Computed values

- (101)-oriented α-cristobalite SiO2 with a single-silanol surface concentration of 4.9 × 10¹⁴ cm⁻², N atom (in C9H17HfN2O3; bonded to 2 C and Hf; accepting an H bond from O; one of 2 alike) of the adsorbed product of the step O-Hf(C5H5)(NMe2)2* + O3 → O-Hf(NMe2)2(C5H5O3)* (earlier: HfCp(NMe2)3 binds at O-H and loses NMe2 as HNMe2), coverage 0.61 per nm²: HSE06 ΔSCF on r2SCAN+rVV10 geometries (remark: not checked against measurements; the product may have lower forms) nitrogen 1s binding energy relative to that of N bonded to 2 C and one Hf in cyclopentadienyl tris(dimethylamino)hafnium vapour 0.55 eV